DFT results

| formula | space group | method | magnitude of e²qQ/h at the Cu site [MHz] | highest pure quadrupole resonance frequency of copper [MHz] |
|---|---|---|---|---|
| Sc-Cu-In compound ScCuIn2 | I4/mmm | r2SCAN | 0.641 | 0.320 |